Calculated properties

| formula | space group | system | method | remark | result |
|---|---|---|---|---|---|
| gas-phase ligand exchange between Ir(CH3)F5 and Al(CH3)3 to form Ir(CH3)2F4 and Al(CH3)2F | - | - | r²SCAN-D4//ωB97X-D3(BJ) | not checked against measurements; DFT didn't confirm the whole path; strong spin-orbit coupling is left out | transition-state enthalpy at 298 K (relative to the separated reactants, quartet path, step 2 of 2) -240.7 kJ/mol |
| near-interfacial V_O defect with one N atom added, a-SiO2 on a-InGaZnO4, model #2 | - | 1.2 angstroms inside the InGaZnO4 (amorphous) from interface 1 | HSE06 | one site in one model; the defect moves or rebonds away from this site; its depth differs with its charge | net spin moment (charge state +4) 1 μB; length of the N atom's shortest bond, to O (charge state +4) 1.321 Å; intrinsic atomic orbital (IAO) charge of the N atom (charge state +4) -0.02 e; largest Hirshfeld spin of one atom, on N (charge state +4) 0.53 μB |
| C1 Ti1 | Fm-3m | interstitial Ir atom | r2SCAN | not checked against measurements; it pushes an atom of C off its site | solution energy (against bulk Ir) 7.81 eV |
| single O vacancy near where HfO2 meets the Ga-terminated (001) face of GaAs | - | 0.1 Å into the GaAs from interface 1, the upper cation-terminated (001) face of GaAs against HfO2, total charge +1, reaction: H in the O vacancy → the vacancy + H on a nearby anion | r²SCAN + harmonic transition-state theory | one path at one site in one model; only H's modes are counted; no tunnelling; not checked against measurements | kinetic isotope effect on the forward rate, hydrogen over deuterium (at 125 °C) 1.8; kinetic isotope effect on the forward rate, hydrogen over deuterium (at 400 °C) 1.6; kinetic isotope effect on the reverse rate, hydrogen over deuterium (at 125 °C) 5.0; kinetic isotope effect on the reverse rate, hydrogen over deuterium (at 400 °C) 2.7 |